Simulation summary

Q: What does HSE06 give for a Zn vacancy defect in ordered Mg₀.₂₅Zn₀.₇₅S (I4̄2m, No. 121) (site 4d at 0 0.5 0.25) (remark: further charges may be stable)?
A: The transition level above valence band (+2/0) is 0.72 eV, the transition level below conduction band (+2/0) is 2.89 eV, the transition level above valence band (0/-2) is 1.29 eV and the transition level below conduction band (0/-2) is 2.33 eV.

Q: What does r2SCAN with HSE06 band edges give for a S interstitial in SnS₂ (Fd3̄m, No. 227) (remark: further charges may be stable)?
A: The transition level above valence band (+4/+3) is 0.34 eV, the transition level below conduction band (+4/+3) is 1.73 eV, the transition level above valence band (+3/+2) is 0.43 eV, the transition level below conduction band (+3/+2) is 1.64 eV, the transition level above valence band (+2/+1) is 0.90 eV and the transition level below conduction band (+2/+1) is 1.18 eV.

Task: estimate the r2SCAN result for the (001) surface plane of PbFCl-type TbOCl (outermost layer Cl, subsurface Tb).
Answer: surface energy 0.2 J/m2

Task: estimate the r2SCAN result for the (001) surface plane of CsCu₅Se₃ (Pmma, No. 51) (outermost layer Cs, subsurface 2 Se).
Answer: surface energy 0.3 J/m2

Task: estimate the r2SCAN result for the (103̄) surface plane of Sr₁₃Rh₂ (P1̄, No. 2) (outermost layer Sr, subsurface Sr₁₁Rh₂).
Answer: outer atoms move out from slab middle (Sr) -0.12 Å

Q: What does r2SCAN+rVV10 give for EuIn₂P₂ (P6₃/mmc, No. 194)?
A: The energy of formation is -0.8 eV/atom.

Task: estimate the r2SCAN+U result for the (010) surface plane of ZnCoP₂O₇ (P2₁/c, No. 14) (outermost layer Zn, subsurface Co, from the bulk band edges).
Answer: ionization energy 6.7 eV

Task: estimate the HSE06 result for an Al substitutional on Zn complexed with a Zn vacancy defect in InGaZnO₄ (P2/m, No. 10) (an ordered alloy).
Answer: binding energy (positive if they attract) (Fermi level at mid-gap) 0.92 eV and binding energy (positive if they attract) (Fermi level at the conduction band's bottom) 0.92 eV

Q: What does r2SCAN+U+rVV10 give for Cr2O5 (Pmmn)?
A: The layer thickness between outermost nuclei is 4.50 Å, the layer spacing in the crystal is 4.56 Å and the shortest contact between layers is 2.85 Å.

Task: estimate the r2SCAN result for the (100) surface of CaPd4Ag (F-43m) (ending in 2 Pd over Ca).
Answer: work function 4.3 eV

Q: What does r2SCAN give for the (101̄0) surface plane of HoGa₂ (P6/mmm, No. 191) (outermost layer a half-occupied layer of Ho, subsurface Ga)?
A: The work function is 3.1 eV.

Q: What does HSE06 give for the (001) surface of Na2BeGeO4 (P21/c) (ending in O over Be, from the bulk band edges)?
A: The ionization energy is 7.2 eV.

Task: estimate the r2SCAN result for the (100) surface plane of Tb₂Cu₂In (P4/mbm, No. 127) (outermost layer Tb, subsurface Cu).
Answer: work function 3.1 eV

Task: estimate the r2SCAN+rVV10 with HSE06 band edges result for Hg vacancy in HgCd3Te4 (I-42m) (in the growth that favours it most).
Answer: formation energy with Fermi level at valence band top (charge +2) 1.76 eV, formation energy with Fermi level at valence band top (charge -1) 1.90 eV and formation energy with Fermi level at valence band top (charge -2) 2.34 eV

Q: What does r2SCAN with HSE06 band edges give for a Ga vacancy defect in CdGaPS (R3m, No. 160)?
A: The transition level above valence band (+3/+1) is 0.53 eV, the transition level below conduction band (+3/+1) is 1.60 eV, the transition level above valence band (+1/-2) is 1.25 eV, the transition level below conduction band (+1/-2) is 0.88 eV, the transition level above valence band (-2/-3) is 1.60 eV and the transition level below conduction band (-2/-3) is 0.53 eV.

Q: What does r2SCAN give for the (210) surface plane of antiperovskite Na₃OCl (outermost layer NaCl, subsurface Na₂O and, on the other side, outermost layer Na₂O, subsurface NaCl)?
A: The mean surface energy is 0.58 J/m², the filled surface states above valence top is 1.00 eV, the empty surface states below conduction bottom is 0.32 eV and the mean tensile surface stress averaged over directions is 0.3 N/m.

Task: estimate the r2SCAN with HSE06 band edges result for a H interstitial in AgCoO₂ (P6₃/mmc, No. 194) (remark: further charges may be stable).
Answer: transition level above valence band (+1/0) 2.08 eV and transition level below conduction band (+1/0) 0.68 eV

Task: estimate the r2SCAN with HSE06 band edges result for an O vacancy defect in SrZr₆O₂F₂₂ (P6₃mc, No. 186) (site 2b at 1/3 2/3 0.35) (remark: further charges may be stable; The perfect crystal gains by a distortion that a defect or a carrier set off in another calculation, so it is probably unstable at 0 K, and these numbers are for the undistorted form).
Answer: transition level above valence band (+2/0) 5.59 eV and transition level below conduction band (+2/0) 1.19 eV

Task: estimate the r2SCAN result for a random substitutional alloy of Y₅GeSn₃ (Cmce, No. 64) (remark: The cell didn't keep the structure that is given, since it was strained by 4%, so its values are those of a distorted form).
Answer: mean lengths of the given structures bonds (Y–Ge) 3.10 Å, mean lengths of the given structures bonds (Y–Sn) 3.19 Å, mean lengths of the given structures bonds (Ge–Sn) 3.10 Å and mean lengths of the given structures bonds (Sn–Sn) 3.00 Å

Q: What does r2SCAN give for the (101) surface plane of EuRh₂P₂ (I4/mmm, No. 139) (outermost layer a half-occupied layer of Eu, subsurface Rh)?
A: The outer atoms move out from slab middle (Eu) is 0.03 Å.

Q: What does HSE06 give for the (101) surface of BaCu2S2 (I4/mmm) (ending in S over Cu, from the bulk band edges)?
A: The ionization energy is 5.2 eV.

Q: What does r2SCAN give for the (100) surface plane of TmBe₁₃ (Fm3̄c, No. 226) (outermost layer a half-occupied layer of Tm, subsurface 2 Be)?
A: The surface energy is 2.4 J/m2.

Q: What does r2SCAN give for the (001) surface of CaB2O4 (Pbcn) (ending in O over B)?
A: The empty surface states below conduction bottom is 0.33 eV and the tensile surface stress averaged over directions is 1.0 N/m.

Q: What does r2SCAN with HSE06 band edges give for an O vacancy defect in ordered Mg₀.₇₅Hg₀.₂₅O (Cmmm, No. 65) (site 4h at 0.22 0 0.5) (remark: further charges may be stable)?
A: The zero phonon line (hole capture at charge 0) is 1.17 eV, the relaxation energy (hole capture at charge 0) is 0.69 eV, the mean phonon energy (hole capture at charge 0) is 44 meV, the lower bound on the Huang Rhys factor (hole capture at charge 0) is 15.7 and the classical barrier to nonradiative capture (hole capture at charge 0) is 0.09 eV.